r²SCAN gives AgHg2GaS4(001) surface (space group I-42m, no. 121) an E_vac − E_VBM of 5.69 eV.
r²SCAN gives BaAl2ZrO6 (space group C2/c, no. 15) a calculated electronic band gap of 5.41 eV.